DFT results

Rb₂YbCuCl₆ (rubidium ytterbium copper chloride) (Fm-3m, #225); r2SCAN+rVV10; DOS at E_F with SOC: 0.55 per eV per atom
Hf-Pd-Ag compound HfPd₂Ag (P4/mmm, #123); r²SCAN; DOS at E_F with SOC: 0.31 per eV per atom
Ba₂Au₃Sn₄Ge (barium gold tin germanide) (P-4m2, #115); r²SCAN; DOS at E_F with SOC: 0.42 per eV per atom
Ag₂ReCl₇ (silver rhenium chloride) (C2/c, #15); r2SCAN+rVV10; DOS at E_F with SOC: 0.30 per eV per atom